Calculated properties

trigonal WVSiC$_{3}$ (space group P3m1); PET-MAD-S 1.6 (machine-learned potential); incompressibility 225 GPa
Sn2PbCdTe4 (space group Cmmm); PET-OMat-S (machine-learned potential); incompressibility 42 GPa
triclinic As$_{4}$SO$_{7}$ (space group P-1); SevenNet-0+D3(BJ) (machine-learned potential); incompressibility 10 GPa
tetragonal ZnCdLa$_{2}$P$_{2}$O$_{2}$ (space group P-4m2); BEEF-vdW; incompressibility 66 GPa
rhombohedral MoNb$_{3}$C$_{4}$ (space group R-3m); PET-MAD-S 1.6 (machine-learned potential); incompressibility 253 GPa
cubic PdCr$_{3}$ (space group Pm-3n); r2SCAN; incompressibility 258 GPa
orthorhombic Ga$_{3}$CoSc$_{4}$ (space group Pmm2); PET-OMat-S (machine-learned potential); incompressibility 78 GPa
NiAg5 (space group Cmmm); PET-OMat-S (machine-learned potential); incompressibility 100 GPa